Zn$_3$In$_2$N$_4$ (space group R$\bar{3}$m) by DFT (r2SCAN) => mean atomic volume 14.3 Å³/atom
Zn$_3$Fe$_4$S$_9$ (space group P1) by DFT (r2SCAN) => crystallographic density D$_x$ 3.50 g/cm³, E$_{hull}$ (compound itself excluded from the hull) 56 meV per atom, atomization energy per atom 3.76 eV per atom
K$_4$FeTe$_3$ (space group P$\bar{6}$m2) by DFT (r2SCAN) => ΔH$_f$ -0.87 eV per atom
Ba$_4$As$_2$Te (space group I$\bar{4}$2d), carriers: electrons by a thermal average over PBEsol's bands (fitted to HSE06's) => electron conductivity mass m*$_c$ from the HSE06 band structure 0.568 mₑ